Calculated properties

DFT-r2SCAN gives Sc3TiO6 [P21/m] a bulk modulus K of 178 GPa. r2SCAN+rVV10 predicts that AcHgBi2 [P4/mmm] has a bulk modulus K of 54 GPa. DFT-r2SCAN gives Na2Zn3 [R-3m] a bulk modulus K of 27 GPa. DFT-r2SCAN gives Zr31SiN32 [Pm-3m, cubic] a bulk modulus K of 258 GPa. DFT-r2SCAN predicts that SiPN3 [Cc, monoclinic] has a bulk modulus K of 148 GPa. r2SCAN+rVV10 predicts that ZnInGaSe4 [I-4] has a bulk modulus K of 42 GPa. DFT-r2SCAN gives Nb4MoSn2Si [I4/mcm, tetragonal] a bulk modulus K of 179 GPa. DFT-r2SCAN predicts that La2CuO4 (lanthanum cuprate) [Cmce, orthorhombic] has a bulk modulus K of 134 GPa. Experimentally, it has a bulk modulus of 112.5 GPa (orthorhombic, single crystal, 297 K, from single-crystal elastic constants, resonant ultrasound). r2SCAN+rVV10 gives DyBiBr6 [R3] a bulk modulus K of 12 GPa. DFT-r2SCAN gives Ni2HTeO6 [P1, triclinic] a bulk modulus K of 64 GPa. DFT-r2SCAN predicts that Cu3GeSe4 [I-42m, tetragonal] has a bulk modulus K of 72 GPa. r2SCAN+rVV10 gives InAl2N3 [Cm, monoclinic] a bulk modulus K of 184 GPa.